When the etch step (*O)2(*S)SiF + HF(g) + H2O(g) → (*O)2SiF2 + *SH + H2O(g) (HF breaking the Si-S back bond, with H2O as the proton's relay; S in place of one of the site's O neighbours) on low-cristobalite SiO2(101) carrying 4.9 single silanol (≡Si–OH) sites per nm² (simulation cell of 1.63 nm²) is calculated with r²SCAN+rVV10 (remark: charges from the smooth valence density), the transition-state Bader charge q of the reacting silicon atom is 3.20 e, the transition-state Bader charge q of the reacting sulfur atom is -1.12 e, the transition-state Bader charge q of the reacting fluorine atom is -0.85 e and the transition-state Bader charge q of the reacting oxygen atom is -1.22 e.